[DFT-r2SCAN] CuCoS4 in No. 14: S–S nearest-neighbor distance = 2.05 Å, nearest-neighbour Co–S distance = 2.30 Å, nearest-neighbour Cu–S distance = 2.39 Å
[DFT-r2SCAN] Mg3Rh3Bi in R-3m: nearest-neighbour Mg–Rh distance = 2.70 Å, nearest-neighbour Rh–Bi distance = 2.72 Å
[r²SCAN+U] Li4FeRhO6 in No. 5: nearest-neighbour Rh–O distance = 1.97 Å, nearest-neighbour Fe–O distance = 1.98 Å, nearest-neighbour Li–O distance = 2.04 Å
[r²SCAN+rVV10] C17H14N2O in No. 2: nearest-neighbour C–H distance = 1.08 Å, nearest-neighbour C–N distance = 1.16 Å, nearest-neighbour C–O distance = 1.35 Å, C–C nearest-neighbor distance = 1.38 Å
[DFT-r2SCAN] CaY2Pt9 in No. 166: Pt–Pt nearest-neighbor distance = 2.65 Å, nearest-neighbour Y–Pt distance = 3.04 Å, nearest-neighbour Ca–Pt distance = 3.11 Å
[DFT-r2SCAN] Sc6IrIn5 in No. 71: nearest-neighbour Sc–Ir distance = 2.83 Å, nearest-neighbour Sc–In distance = 2.98 Å, In–In nearest-neighbor distance = 3.09 Å
[r²SCAN+rVV10] KEuAg2Te4 in No. 99: nearest-neighbour Ag–Te distance = 2.82 Å, Te–Te nearest-neighbor distance = 3.15 Å, nearest-neighbour Eu–Te distance = 3.31 Å, nearest-neighbour K–Te distance = 3.47 Å
[DFT-r2SCAN] Pt9Cu2Au in No. 123: nearest-neighbour Pt–Cu distance = 2.71 Å, Pt–Pt nearest-neighbor distance = 2.72 Å, nearest-neighbour Pt–Au distance = 2.76 Å